Relaxed structures from a DFT study of these cases:
- the B-N pair (interstitial B and interstitial N) in Ru (P63/mmc); 96-site supercell
- interstitial B in Ru (P63/mmc); 96-site supercell
- interstitial N in Ru (P63/mmc); 96-site supercell

They can include metastable forms, forms that only their symmetry keeps from distorting, and reference structures, such as a clean host or a free molecule. Many lattices were held, and may come from another functional. Learned potentials proposed many of the starting structures, and made any amorphous part.

A supercell with interstitial B and interstitial N (1 B, 1 N and 96 Ru atoms), relaxed in r2SCAN:
98
Lattice="10.8325 0 0 -5.4162 9.3812 0 0 0 12.8055" pbc="T T T"
Ru 5.3 1.496 1.038
Ru 8.241 1.496 1.038
Ru 6.77 4.043 1.038
Ru -0.007 1.558 1.069
Ru 2.716 1.558 1.069
Ru -1.303 3.939 1.082
Ru 1.354 3.904 1.068
Ru 4.011 3.939 1.082
Ru -2.717 6.251 1.069
Ru -0.004 6.257 1.068
Ru 2.713 6.257 1.068
Ru 5.425 6.251 1.069
Ru 1.354 8.54 1.082
Ru -4.062 8.599 1.067
Ru -1.355 8.609 1.069
Ru 4.063 8.609 1.069
B 6.77 2.345 2.213
Ru 1.354 0.784 3.202
Ru 4.036 0.767 3.221
Ru 9.504 0.767 3.221
Ru 0.005 3.133 3.21
Ru 2.703 3.133 3.21
Ru -1.347 5.473 3.21
Ru 1.354 5.472 3.199
Ru 4.055 5.473 3.21
Ru 6.77 5.502 3.221
Ru -2.706 7.817 3.202
Ru 0.003 7.811 3.21
Ru 2.705 7.811 3.21
Ru 5.414 7.817 3.202
Ru 6.77 0.653 3.274
Ru 5.305 3.192 3.274
Ru 8.236 3.192 3.274
Ru 0.005 1.559 5.34
Ru 2.703 1.559 5.34
Ru 1.354 3.91 5.339
Ru -2.71 6.26 5.34
Ru 0.001 6.253 5.339
Ru 2.707 6.253 5.339
Ru 5.418 6.26 5.34
Ru -4.062 8.599 5.328
Ru -1.36 8.598 5.34
Ru 4.068 8.598 5.34
Ru 5.407 1.558 5.356
Ru 8.134 1.558 5.356
Ru -1.333 3.921 5.381
Ru 4.041 3.921 5.381
Ru 6.77 3.919 5.356
Ru 1.354 8.575 5.381
Ru 1.354 0.777 7.468
Ru 4.056 0.778 7.473
Ru 6.77 0.779 7.474
Ru 9.485 0.778 7.473
Ru 0.011 3.124 7.468
Ru 2.697 3.124 7.468
Ru 5.414 3.128 7.474
Ru 8.126 3.128 7.474
Ru -1.351 5.483 7.468
Ru 1.354 5.472 7.471
Ru 4.059 5.483 7.468
Ru 6.77 5.48 7.473
Ru -2.712 7.82 7.468
Ru -0.008 7.81 7.468
Ru 2.716 7.81 7.468
Ru 5.42 7.82 7.468
Ru 0.007 1.562 9.594
Ru 2.701 1.562 9.594
Ru 5.412 1.561 9.586
Ru 8.129 1.561 9.586
Ru -1.336 3.919 9.573
Ru 1.354 3.91 9.599
Ru 4.044 3.919 9.573
Ru 6.77 3.914 9.586
Ru -2.706 6.261 9.594
Ru 0.001 6.253 9.599
Ru 2.707 6.253 9.599
Ru 5.414 6.261 9.594
Ru -4.062 8.599 9.608
Ru -1.359 8.594 9.594
Ru 1.354 8.579 9.573
Ru 4.067 8.594 9.594
Ru 6.77 0.605 11.69
Ru 1.354 0.788 11.738
Ru 4.012 0.753 11.696
Ru 9.529 0.753 11.696
Ru 0.004 3.132 11.732
Ru 2.704 3.132 11.732
Ru 5.264 3.215 11.69
Ru 8.277 3.215 11.69
Ru -1.347 5.473 11.732
Ru 1.354 5.472 11.742
Ru 4.056 5.473 11.732
Ru 6.77 5.531 11.696
Ru -2.703 7.815 11.738
Ru 0.003 7.812 11.732
Ru 2.705 7.812 11.732
Ru 5.411 7.815 11.738
N 6.77 2.345 12.526

A supercell with interstitial B and interstitial N (1 B, 1 N and 96 Ru atoms), relaxed in r2SCAN:
98
Lattice="10.8325 0 0 -5.4162 9.3812 0 0 0 12.8055" pbc="T T T"
Ru 5.27 1.634 0.933
Ru 8.232 1.53 0.997
Ru 2.664 1.583 1.035
Ru 4.044 3.921 1.047
Ru 6.753 3.998 0.996
Ru -0.005 6.224 1.046
Ru 1.45 8.531 1.028
Ru -1.449 8.576 1.017
Ru -0.006 1.554 1.068
Ru -1.342 3.923 1.059
Ru 1.354 3.914 1.066
Ru -2.711 6.266 1.066
Ru 2.707 6.269 1.066
Ru 5.419 6.255 1.063
Ru -4.051 8.598 1.063
Ru 4.053 8.6 1.067
B 6.762 2.331 2.134
N -0.003 9.376 2.134
Ru 1.367 0.788 3.202
Ru 3.955 0.831 3.241
Ru 9.498 0.772 3.222
Ru -0.001 3.13 3.205
Ru 2.713 3.119 3.201
Ru -1.343 5.475 3.202
Ru 1.348 5.481 3.205
Ru 4.057 5.462 3.201
Ru 6.777 5.49 3.21
Ru -2.732 7.798 3.222
Ru 2.747 7.789 3.233
Ru 5.421 7.82 3.203
Ru 6.904 0.69 3.335
Ru 5.334 3.203 3.271
Ru 8.211 3.157 3.273
Ru 0.027 7.723 3.252
Ru 0.008 1.56 5.345
Ru 1.356 3.908 5.338
Ru -2.707 6.253 5.342
Ru 5.418 6.256 5.332
Ru -4.063 8.597 5.336
Ru 2.698 1.57 5.363
Ru 5.413 1.56 5.373
Ru 8.156 1.568 5.396
Ru -1.34 3.92 5.379
Ru 4.046 3.916 5.377
Ru 6.774 3.921 5.351
Ru -0.001 6.24 5.373
Ru 2.716 6.247 5.351
Ru -1.356 8.595 5.351
Ru 1.365 8.566 5.413
Ru 4.077 8.592 5.351
Ru 1.351 0.78 7.47
Ru 4.057 0.78 7.473
Ru 6.774 0.78 7.478
Ru 9.491 0.777 7.479
Ru 0.004 3.126 7.472
Ru 2.701 3.13 7.474
Ru 5.416 3.132 7.473
Ru 8.127 3.133 7.484
Ru -1.355 5.472 7.479
Ru 1.357 5.467 7.476
Ru 4.065 5.476 7.472
Ru 6.769 5.476 7.467
Ru -2.711 7.815 7.468
Ru -0.005 7.811 7.482
Ru 2.723 7.807 7.486
Ru 5.419 7.814 7.471
Ru 0.002 1.568 9.602
Ru 2.692 1.571 9.588
Ru 5.413 1.566 9.596
Ru 8.128 1.566 9.601
Ru -1.35 3.91 9.607
Ru 1.35 3.91 9.603
Ru 4.052 3.917 9.595
Ru 6.774 3.914 9.59
Ru -2.708 6.254 9.595
Ru -0.001 6.25 9.606
Ru 2.708 6.25 9.604
Ru 5.413 6.257 9.602
Ru -4.068 8.599 9.599
Ru -1.358 8.592 9.592
Ru 1.355 8.594 9.601
Ru 4.068 8.595 9.6
Ru 1.344 0.785 11.723
Ru 4.028 0.774 11.661
Ru 6.769 0.778 11.701
Ru 9.493 0.772 11.697
Ru 0.001 3.129 11.742
Ru 2.694 3.136 11.723
Ru 8.133 3.136 11.723
Ru 5.404 3.157 11.678
Ru -1.355 5.472 11.732
Ru 1.353 5.47 11.738
Ru 4.055 5.478 11.729
Ru 6.772 5.49 11.695
Ru -2.72 7.81 11.701
Ru -0.003 7.814 11.723
Ru 2.719 7.813 11.711
Ru 5.415 7.819 11.736

A supercell with interstitial B and interstitial N (1 B, 1 N and 96 Ru atoms), relaxed in r2SCAN:
98
Lattice="10.8325 0 0 -5.4162 9.3812 0 0 0 12.8055" pbc="T T T"
Ru 5.317 1.504 0.988
Ru 8.23 1.519 0.984
Ru 2.701 1.564 1.043
Ru 4.038 3.925 1.043
Ru 6.777 4.029 0.997
Ru -0.005 6.244 1.041
Ru 1.364 8.569 1.03
Ru -0.001 1.558 1.065
Ru -1.335 3.921 1.053
Ru 1.355 3.908 1.065
Ru -2.716 6.252 1.06
Ru 2.714 6.251 1.056
Ru 5.42 6.256 1.072
Ru -4.066 8.598 1.058
Ru -1.362 8.603 1.052
Ru 4.071 8.604 1.06
B 6.756 2.356 2.106
Ru 6.873 0.704 3.22
Ru 1.363 0.79 3.201
Ru 3.953 0.821 3.191
Ru 9.497 0.771 3.217
Ru -0.003 3.13 3.199
Ru 2.713 3.119 3.201
Ru 5.322 3.229 3.227
Ru -1.346 5.473 3.2
Ru 1.345 5.482 3.202
Ru 4.05 5.469 3.201
Ru 6.774 5.494 3.217
Ru 0.018 7.729 3.161
Ru -2.737 7.798 3.174
Ru 2.74 7.793 3.173
Ru 5.416 7.821 3.203
Ru 8.213 3.158 3.262
N 5.398 0.003 4.354
Ru 0.004 1.556 5.341
Ru 1.357 3.91 5.337
Ru -2.707 6.268 5.341
Ru 2.709 6.263 5.341
Ru 5.414 6.258 5.343
Ru -4.054 8.596 5.332
Ru 4.052 8.59 5.341
Ru 2.668 1.583 5.366
Ru 8.17 1.577 5.377
Ru 5.416 1.697 5.386
Ru -1.345 3.922 5.372
Ru 4.054 3.913 5.373
Ru 6.759 3.912 5.354
Ru -0.002 6.217 5.359
Ru -1.472 8.522 5.383
Ru 1.458 8.513 5.409
Ru 1.349 0.783 7.478
Ru 4.054 0.783 7.489
Ru 6.775 0.781 7.489
Ru 9.487 0.781 7.48
Ru 0.003 3.126 7.467
Ru 2.7 3.131 7.479
Ru 5.415 3.141 7.501
Ru 8.128 3.131 7.479
Ru -1.354 5.471 7.481
Ru 1.354 5.468 7.477
Ru 4.059 5.476 7.477
Ru 6.77 5.475 7.473
Ru -2.722 7.811 7.499
Ru -0.003 7.809 7.494
Ru 2.724 7.806 7.506
Ru 5.417 7.82 7.472
Ru 0.004 1.568 9.602
Ru 2.7 1.567 9.601
Ru 5.415 1.565 9.601
Ru 8.13 1.565 9.601
Ru -1.348 3.91 9.604
Ru 1.351 3.909 9.605
Ru 4.056 3.916 9.608
Ru 6.773 3.915 9.606
Ru 0.001 6.25 9.605
Ru 2.709 6.249 9.609
Ru -2.708 6.253 9.605
Ru 5.414 6.258 9.599
Ru -4.067 8.6 9.608
Ru -1.357 8.596 9.6
Ru 1.355 8.594 9.605
Ru 4.069 8.596 9.605
Ru 1.351 0.785 11.732
Ru 4.042 0.772 11.698
Ru 6.772 0.773 11.717
Ru 9.5 0.773 11.698
Ru 0.004 3.129 11.737
Ru 2.701 3.131 11.732
Ru 5.407 3.137 11.717
Ru 8.136 3.135 11.717
Ru -1.352 5.473 11.73
Ru 1.355 5.47 11.741
Ru 4.062 5.478 11.734
Ru 6.767 5.496 11.701
Ru -2.708 7.816 11.732
Ru -0.002 7.814 11.733
Ru 2.714 7.812 11.728
Ru 5.415 7.815 11.736

A supercell with interstitial B and interstitial N (1 B, 1 N and 96 Ru atoms), relaxed in r2SCAN:
98
Lattice="10.8325 0 0 -5.4162 9.3812 0 0 0 12.8055" pbc="T T T"
Ru 5.316 1.506 1.019
Ru 8.224 1.506 1.019
Ru 6.77 4.024 1.019
Ru 0.004 1.557 1.074
Ru 2.704 1.557 1.074
Ru -1.321 3.928 1.075
Ru 1.354 3.905 1.069
Ru 4.03 3.928 1.075
Ru -2.711 6.261 1.074
Ru -0.004 6.256 1.069
Ru 2.712 6.256 1.069
Ru 5.42 6.261 1.074
Ru -4.062 8.599 1.059
Ru -1.361 8.599 1.074
Ru 1.354 8.562 1.075
Ru 4.069 8.599 1.074
B 6.77 2.345 2.14
Ru 1.354 0.781 3.202
Ru 4.038 0.768 3.217
Ru 9.503 0.768 3.217
Ru 0.002 3.133 3.206
Ru 2.707 3.133 3.206
Ru -1.348 5.471 3.206
Ru 1.354 5.472 3.201
Ru 4.057 5.471 3.206
Ru 6.77 5.501 3.217
Ru -2.709 7.818 3.202
Ru 0.004 7.814 3.206
Ru 2.704 7.814 3.206
Ru 5.417 7.818 3.202
Ru 6.77 0.668 3.262
Ru 5.318 3.184 3.262
Ru 8.223 3.184 3.262
Ru 0.008 1.561 5.336
Ru 2.7 1.561 5.336
Ru 1.354 3.91 5.339
Ru -2.706 6.262 5.336
Ru 0.001 6.254 5.339
Ru 2.707 6.254 5.339
Ru 5.414 6.262 5.336
Ru -4.062 8.599 5.334
Ru -1.36 8.594 5.336
Ru 4.068 8.594 5.336
Ru 5.407 1.558 5.352
Ru 8.134 1.558 5.352
Ru -1.335 3.92 5.372
Ru 4.043 3.92 5.372
Ru 6.77 3.92 5.352
Ru 1.354 8.577 5.372
Ru 4.049 0.774 7.446
Ru 9.492 0.774 7.446
Ru 6.77 5.488 7.446
Ru 1.354 0.783 7.467
Ru 6.77 0.777 7.459
Ru 0.009 3.128 7.466
Ru 2.699 3.128 7.466
Ru 5.412 3.129 7.459
Ru 8.128 3.129 7.459
Ru -1.348 5.48 7.466
Ru 1.354 5.472 7.475
Ru 4.056 5.48 7.466
Ru -2.707 7.817 7.467
Ru -0.003 7.809 7.466
Ru 2.712 7.809 7.466
Ru 5.415 7.817 7.467
Ru 5.307 1.501 9.571
Ru 8.233 1.501 9.571
Ru -0.006 1.56 9.598
Ru 2.714 1.56 9.598
Ru -1.313 3.932 9.577
Ru 1.354 3.905 9.605
Ru 4.022 3.932 9.577
Ru 6.77 4.035 9.571
Ru -2.714 6.251 9.598
Ru -0.003 6.256 9.605
Ru 2.711 6.256 9.605
Ru 5.422 6.251 9.598
Ru -4.062 8.599 9.598
Ru -1.354 8.606 9.598
Ru 1.354 8.552 9.577
Ru 4.062 8.606 9.598
N 6.77 2.345 10.648
Ru 1.354 0.788 11.734
Ru 4.008 0.751 11.73
Ru 9.532 0.751 11.73
Ru -0.005 3.133 11.735
Ru 2.713 3.133 11.735
Ru -1.352 5.465 11.735
Ru 1.354 5.472 11.747
Ru 4.06 5.465 11.735
Ru 6.77 5.535 11.73
Ru -2.702 7.814 11.734
Ru 0.007 7.819 11.735
Ru 2.701 7.819 11.735
Ru 5.41 7.814 11.734
Ru 6.77 0.66 11.754
Ru 5.311 3.188 11.754
Ru 8.23 3.188 11.754
